MACE-MPA-0 (machine-learned potential) run on GaVTa (space group Imma), biaxial ε_∥ = -0.5%, (100) plane finished: volume per atom = 15.2 Å^3/atom
r2SCAN0 run on ordered Mg0.5Cd0.25Hg0.25Te (space group Pm) finished: alloy formation enthalpy from the Amm2 parent compounds MgCdTe2 and MgHgTe2 = 0.136 meV/atom
RPA@r2SCAN run on ordered LiMg0.5Zn0.5H3 (space group R3) finished: ΔH_f = -0.20 eV/atom
DFT (r2SCAN) run on MgCd2HgS4 (space group Pm), -2.4% uniaxial strain along [001] finished: ΔE vs. the undeformed cell = 2.106 meV/atom, tension-positive uniaxial stress = -1.102 GPa
DFT (LDA) run on Ta2CoNi3 (space group R-3m) (remark: doubtful: it includes the strain energy of another functional's geometry) finished: ΔH_f = -0.28 eV/atom
MS0 run on K2Na2HfTe4 (space group C222) finished: m_h* (harmonic average over directions) = 0.963 m_0
PET-OMAD-S (machine-learned potential) run on PbZnS2 (space group Pmn21) finished: volume per atom = 23.9 Å^3/atom
PET-OMat-S (machine-learned potential) run on HfMgSe3 (space group R-3) finished: elastic tensor component C44 = 23.82 GPa, Voigt-Reuss-Hill Poisson ratio ν_VRH = 0.315, polycrystalline longitudinal elastic wave velocity v_l = 3.943 km s⁻¹, polycrystalline transverse sound velocity = 2.049 km s⁻¹, Debye temperature Θ_D from the average sound velocity = 235.6 K
r2SCAN+D4 run on Zn2MgSrF8 (space group Cmmm), biaxial ε_∥ = +2.4%, (001) plane finished: lowest zone-center optical phonon frequency (negative if imaginary) = 51.92 cm⁻¹, mean clamped-ion dielectric constant = 2.179, static refractive index n(0) averaged over directions = 1.476
DFT (r2SCAN) run on V2MgS5O (space group Cm) finished: volume per atom = 20.3 Å^3/atom
AK13 run on Ga4P3N (space group R3m) finished: theoretical minimum direct energy gap = 0.171 eV
MACE-MPA-0 (machine-learned potential) run on AlSr (space group P6_3/mmc) finished: volume per atom = 36.7 Å^3/atom